First-principles data

monoclinic Sn2Si2CGe3 (Cm)
functional: PBEsol
computed band gap: 0.00 eV

rhombohedral Pb3Ge2SeTe4 (R3m)
functional: r²SCAN0
computed band gap: 1.45 eV